{"compound": "Ba4Ta2O9", "space_group": "P63/m", "method": "r2SCAN", "computed spin-orbit-corrected direct band-gap energy [eV]": 4.58}
{"compound": "ZnAl2O4 spinel", "space_group": "Fd-3m", "system": "O vacancy", "method": "r2SCAN with HSE06 band edges", "remark": "further charges may be stable", "emission FWHM at 300 K for electron capture in charge state +2 [eV]": 0.75}
{"compound": "Ru", "system": "vacancy-mediated Ge diffusion on the Ru sublattice", "method": "r2SCAN", "3D migration barrier [eV]": 2.04, "peak energy of the highest guest-atom jump [eV]": 0.59, "activation energy for diffusion [eV]": 4.45, "monovacancy formation energy [eV]": 2.89, "binding energy of the solute-vacancy pair (positive when bound) [eV]": 0.48}
{"compound": "Ni2Pt3Zn(100) surface", "space_group": "P4/mmm", "system": "terminated by half a plane of Pt over Ni2Zn", "method": "r2SCAN", "vertical relaxation of surface platinum (negative towards the centre of the slab) [Å]": -0.21}
{"compound": "La3BeAlS7", "space_group": "P63", "system": "Zr atom occupying a La lattice site", "method": "HSE06", "donor level (0/+) above Ev [eV]": 2.11, "donor level (0/+) below Ec [eV]": 0.90, "acceptor level (−/0) above Ev [eV]": 2.88, "acceptor level (−/0) below Ec [eV]": 0.13}
{"compound": "kotulskite (PdTe)", "system": "neutral Pd vacancy defect, Pd-rich limit", "method": "r2SCAN", "formation energy without structural relaxation [eV]": 0.53, "net moment change [Bohr magnetons]": 0.0}
{"compound": "NaNpO2(CO3)", "space_group": "Pmn21", "system": "(110) surface plane, terminated by O over half a plane of Np2O4, C, O and O", "method": "r2SCAN", "filled surface-state position with respect to the VB maximum [eV]": 0.12, "scalar surface stress ½ Tr f (positive if tensile) [N/m]": 0.6}
{"compound": "6H-ZnS", "space_group": "P63mc", "system": "Zn-on-S antisite defect, Wyckoff position 2b at (1/3, 2/3, 0.96), growth conditions that minimize the defect formation energy", "method": "r2SCAN with HSE06 band edges", "remark": "further charges may be stable", "E_form (EF at midgap) [eV]": 2.84}